Calculated properties

crystal	case	method	remark	quadrupole coupling C_Q of ⁶⁷Zn [MHz]
amorphous InGaZnO4 quenched at 270 K/ps	Zn atom (bonded to 5 O; 2.54 Å from the defect) at an O vacancy holding two H (charge +2; as one H on metal and a hydroxyl; the missing O was bonded to 2 Ga and 1 Zn; nearest metals Ga at 1.8 Å, Zn at 1.9 Å, Ga at 2.4 Å, In at 2.8 Å and Zn at 3.6 Å)	LAK on r2SCAN geometries	such values missed their lab check; a learned potential made the glass; includes a lasting rearrangement of the glass	-13.1